Computed values

When In3Ga2P2As3 [R3m] is calculated with PBE+D3(BJ) (remark: doubtful: it includes the strain energy of another functional's geometry), the E_form is -0.22 eV/atom.

We ran r2SCAN on a (010) slab of Sb4SeTe5 [C2/m] (film thickness 8.5 Å) and found that its electron affinity χ is 4.13 eV.

We ran MACE-MPA-0+D3(BJ) (machine-learned potential) on the (100) surface of HfO2 [P42/nmc] (7.1 Å film) and found that its E_surf is 1.39 J m-2.

When YSc3Al2N6 [P3m1] is calculated with PET-OMat-S (machine-learned potential), the bulk modulus B0 is 199 GPa.